First-principles data

Compound	Method	Remark	Result
Bi2Se3(0001) deposited on InP(111)B	r2SCAN+rVV10	-	work of separation 0.28 J/m²; shortest distance across 3.58 Å; interface dipole -0.09 eV
Rh(111) on W2C(111) (ζ-Fe2N structure)	r2SCAN+rVV10	-	spacing 1.61 Å
a-SiO2/mostly crystalline HfO2 interface with a layer of Mo oxide at a coverage of 10.9×10¹⁴ cations/cm²	DFT (r2SCAN)	a learned potential made the glass; this method failed its lab check	threshold shift -0.455 V; added thickness 6.773 Å; energy per cation from its crystalline oxide 0.074 eV
crystalline NbOs/amorphous ZrO2 stack	DFT (r2SCAN)	a learned potential made the glass	work function of the parted electrode 4.285 eV; unrelaxed work of separation 3.702 J/m²
Cmce Ba2PdF6(100) on P-4m2 CdZnTe2(001) [zincblende (100)]	r2SCAN+rVV10 with HSE06 band edges	-	valence offset (film less substrate) -3.07 eV; conduction offset (film less substrate) -0.57 eV
Si1−xGex (x = 0.25)–Si0.8125Ge0.125Sn0.0625 heterointerface, coherently strained to (001)-oriented Si	HSE06 + SOC	-	electron barrier from the first layer into the second -0.063 eV; hole barrier from the first layer into the second -0.115 eV; calculated first layer's gap 0.935 eV; calculated second layer's gap 0.757 eV
interface between amorphous Ti0.9Sm0.1O1.95 and Si	r2SCAN with hybrid band edges	a learned potential made the glass; this method failed its lab check; 4f levels left out	electron barrier 0.217 eV; hole barrier 3.417 eV
Im-3m Nb(100) on P4132 Nb3Al2C(100)	r2SCAN+rVV10	-	work of separation 4.58 J/m²; shortest distance across 2.08 Å; contact potential -0.41 eV
MoxW1−xTe2 (x = 0.25)/PtTeS vdW heterojunction	r2SCAN+rVV10 with HSE06 band edges	unreliable, as it has next to no gap	electron barrier from the lower sheet into the upper 1.124 eV
Hf3Si2 contact on Ge(110)	r2SCAN with HSE06 band edges	-	electron barrier 0.54 eV; hole barrier 0.11 eV
Al0.5Ga0.5N/GaN on GaN(0001)	HSE06 + SOC	-	electron barrier from the first layer into the second -0.567 eV; calculated first layer's gap 4.121 eV; calculated second layer's gap 3.223 eV
Cd(0001) on a rock salt-structured ZrC(110) substrate	r2SCAN+rVV10	-	spacing 2.30 Å
interface between amorphous Si0.7Ca0.3O1.7 and GaAs	dielectric-dependent PBE0	a learned potential made the glass; this method failed its lab check	calculated insulator gap 8.223 eV
F-43m BeTe(110) on Fd-3m Si(110)	r2SCAN+rVV10 with HSE06 band edges	this method missed its lab check	conduction offset (film less substrate) 0.94 eV
Se(10-10) deposited on rhombohedral BaTiO3(11-20)	r2SCAN+rVV10	-	work of separation 0.37 J/m²; shortest distance across 2.67 Å; interface dipole 0.10 eV
WTeS/MoxW1−xTe2 (x = 0.5) vdW heterojunction	r2SCAN+rVV10	-	binding energy 17.80 meV/Å²; spacing 3.603 Å; interface dipole 0.133 eV
crystalline Hf3MoC4/amorphous HfO2 stack, with 7 interfacial O atoms per nm²	DFT (r2SCAN)	a learned potential made the glass; this method failed its lab check	effective work function 3.775 eV
Mo(110) on a Th3P4(110) substrate	r2SCAN+rVV10 with HSE06 band edges	this method failed a lab check: a barrier's change between two metals on one substrate	electron barrier -0.23 eV; hole barrier 0.77 eV
BAs(111)B on hexagonal BN(0001)	r2SCAN+rVV10 with HSE06 band edges	-	valence offset (film less substrate) 1.32 eV; conduction offset (film less substrate) -2.44 eV
Ir(001) on Nb2O5(110) (B-type pentoxide structure)	r2SCAN+rVV10	-	spacing 2.03 Å
PtSn(10-10) deposited on KCuO2(110)	r2SCAN+rVV10	-	shortest distance across 2.19 Å; interface dipole 1.81 eV
TiCr2 contact on AlP(001)	DFT (r2SCAN)	-	interface energy 0.44 J/m²
F-43m NiMnSb(100) on Fm-3m SrPo(100)	r2SCAN+rVV10	this method failed a lab check: work of separation	work of separation 1.10 J/m²
Pnma PtSi(011) on P63mc InN(10-10)	r2SCAN+rVV10	-	shortest distance across 1.74 Å; interface dipole 0.60 eV
Pa(110) deposited on PbSe(111)	r2SCAN+rVV10	this method failed a lab check: work of separation	work of separation 1.66 J/m²
VS2/monolayer h-BN	r2SCAN+rVV10 with HSE06 band edges	-	electron barrier 4.445 eV; hole barrier 1.175 eV
LaScO3–PbZrxTi1−xO3 (x = 0.5) heterointerface, coherently strained to (001)-oriented KTaO3	a dielectric-dependent hybrid + SOC	this method failed a lab check: barrier for electrons	electron barrier from the first layer into the second -2.143 eV
TaSi2(0001) deposited on Mg2V2O7(001)	r2SCAN+rVV10	this method failed a lab check: work of separation	work of separation 1.23 J/m²
Fddd RuGa2(001) on R3m InSe(0001)	r2SCAN+rVV10 with HSE06 band edges	-	valence offset (film less substrate) 1.18 eV; conduction offset (film less substrate) 0.64 eV
P-3m1 Ge2As2Te5(0001) on P63/mmc WS2(0001)	r2SCAN+rVV10	-	work of separation 0.28 J/m²; shortest distance across 3.55 Å; interface dipole -0.05 eV
CaCO3(0001) deposited on BaAl2O4(0001)	r2SCAN+rVV10	-	work of separation 1.63 J/m²; shortest distance across 1.84 Å; interface dipole 0.31 eV
Sn(100) on PdSi(111) (MnP structure)	r2SCAN+rVV10	-	work of separation 1.53 J/m²; work of adhesion (at most twice the metal's surface energy) 1.19 J/m²; contact angle 0 degrees; spacing 1.79 Å